Calculated properties

* Rb4Hg2O (C2/m): PBEsol elastic Debye temperature θD 95.13 K
* orthorhombic SiSe (No. 36), free-standing 2D crystal, 1-layer: MVS electron affinity 4.19 eV